Simulation summary

[HSE06 on r2SCAN geometries] amorphous InGaZnO4 (cooled at 3 K/ps), O atom (bonded to 2 In, 1 Ga and 1 Zn; 3.86 Å from the defect) (the lower in coupling of 2 such) at interstitial H (charge +1; as a hydroxyl; nearest metals Ga at 2.3 Å, Ga at 2.4 Å, In at 2.6 Å, Ga at 3.0 Å and Ga at 3.0 Å) (remark: such values missed their lab check; a learned potential made the glass): oxygen-17 quadrupolar coupling C_Q = -2.78 MHz